1. rhombohedral GePbCSn [R3m], substitutional Ga impurity at the Ge site (GaGe), x_Ga = 25%: LDA average DOS within approximately ±0.4 eV of the Fermi level 0.244 states/eV per atom